DFT results

an O vacancy holding one H in amorphous In-Zn oxide (In:Zn = 1:2), charge -1, with H bonded to Zn at 1.71 Å, In at 2.04 Å, In at 2.13 Å, and 2.66 Å from the nearest O
functional: r2SCAN
remark: a learned potential made the glass; this method's wavenumbers just missed their lab check
harmonic ν_max of H: 1363 cm^-1
H Bader charge: -0.49 e

wurtzite Zn0.67Mg0.33O with La on 8.33% of the cation sites and compensating vacancies on 4.17% of the cation sites, stress-free, one quasi-random Zn26Mg16La4O48 cell, single domain
functional: PBEsol
remark: not checked against measurements
piezoelectric constant e33: 1.64 C/m²
piezoelectric constant e31: -0.54 C/m²
piezoelectric constant e15: -0.85 C/m²
thin-film piezoelectric stress constant e31,f (clamped): -1.42 C/m²

N occupying the oxygen site in amorphous 4:1:1 In-Ga-Zn oxide, for E_F at the conduction band minimum and ½N2 and ½O2 reservoirs, at the oxygen site formerly bound to indium at 2.04, 2.09 and 2.12 Å
functional: HSE06
remark: a learned potential made the glass; not checked against measurements, and a related check on crystals missed; a single hole may be bound too weakly; one site in one model
formation energy at charge 0: 4.60 eV

BuSH adsorbed on W(110), with half a layer of O in threefold hollows (2×1), 0.88 intact molecules per nm²
functional: vdW-DF2
remark: at best metastable, as a reacted form is lower in r2SCAN+rVV10
shortest bond from adsorbate S to surface W: 2.80 Å